B3PW91 run on Cu2ZnSiTe4 (Fmm2) finished: calculated band-gap energy = 1.38 eV [experimental value: Cu2ZnSiTe4 (tetragonal, I-42m): band gap 1.47 eV]
PET-MAD-S 1.6 (machine-learned potential) run on Rh2AgSn4 (R-3m) finished: VRH shear modulus G = 25.74 GPa, VRH Young's modulus = 70.60 GPa, elastic stiffness constant C11 = 109.3 GPa, elastic stiffness constant C12 = 77.57 GPa, elastic stiffness constant C13 = 72.91 GPa, elastic stiffness constant C33 = 173.0 GPa
DFT-HSE06 run on YMoN3 (Cmcm) finished: enthalpy of formation = -0.92 eV per atom
DFT-HSE06 run on Rb2PdF2Cl2 (Cmmm), S_Cl center, 1/8 substitution finished: unit-cell parameter a = 8.409 Å, cell length b = 10.82 Å, c-axis length = 3.993 Å, mean dopant–nearest-neighbour distance = 2.207 Å, change in average atomic volume = 0.045 %
DFT-r2SCAN run on SrPdAgAs2 (P4/nmm) finished: DOS within ~0.2 eV of E_F = 0.270 states/eV per atom
DFT-r2SCAN run on CrAl (P4/nmm), (001) surface plane, 11.6 Å thick film finished: mean nearest-neighbor separation = 2.491 Å, geometric slab thickness excluding atomic radii = 9.865 Å, shortest interatomic distance = 2.446 Å
DFT-r2SCAN run on CaOBr (C2/m), sheet, 1 layer finished: electron effective mass = 0.89 m₀
DFT-HSE06 run on BaAuGe, (11-20) film, slab thickness of about 9 Å, surface indexed in the ordered cell finished: DOS within ~0.2 eV of E_F = 0.784 states/eV per atom
DFT-r2SCAN run on In4GaAs3Sb2 (Cm), (010) surface plane, 6.6 Å thick film finished: calculated band-gap energy = 0.56 eV
rVV10 run on 1T-TiS2 (P-3m1) finished: DOS within ~0.4 eV of E_F = 0.245 states/eV per atom
DFT-HSE06 run on KHBr2 (I4/mcm), (100) surface plane, 10.9 Å thick film finished: surface formation energy = 0.08 J/m^2
DFT-PBEsol run on Hf4NbN4 (I4/m) finished: lowest zone-center optical phonon frequency (negative if imaginary) = 127.8 cm^-1
SevenNet-l3i5 (machine-learned potential) run on Nb4Pt (Fmmm), Nb_Pt⁰ center, 35-atom simulation cell, Nb-rich chemical potentials finished: formation energy = -0.02 eV
r2SCAN+SOC run on TaIrSi (Pnma), Sb_Si center, 1/8 substitution finished: DOS within ~0.4 eV of E_F = 0.330 states/eV per atom
DFT-PBEsol run on HfZr4C2N3 (I4mm), Ta_Zr center (site 3 of 4), 1/20 substitution finished: substitution energy E_sub = 0.50 eV
DFT-HSE06 run on MgCd4Se2Te3 (Cm) finished: calculated direct band gap = 1.599 eV